Simulation summary

tetragonal Au1 Ir2 Zn3 (P4/mmm, no. 123) was studied in PET-MAD-S 1.6 (machine-learned potential), where its c44 equals 78.07 GPa, its Poisson's ratio from the Hill-averaged bulk and shear moduli equals 0.323, its polycrystalline longitudinal sound velocity equals 4.169 km s⁻¹, its transverse acoustic velocity v_T in polycrystalline form equals 2.133 km s⁻¹ and its θ_D from elastic constants equals 294.2 K.